Computed values

| formula | case | method | remark | ΔE_seg (substitutional site in bulk IrAl → TaN fracture surface, < 0 if bound) [eV] |
|---|---|---|---|---|
| P on the Ir site at the coincidence interface between IrAl(110) and Ta-terminated TaN(0001) in the WC structure | 1 solute per 1.14 nm², 9:16 surface unit cell match, twist angle 5.9°, TaN strain -0.4% and -4.2% | DFT-r2SCAN | not checked against measurements; an idealized interface, with no sites tried inside the TaN; the host has moments that may be an artifact; the conductor would break within itself first | -4.44 |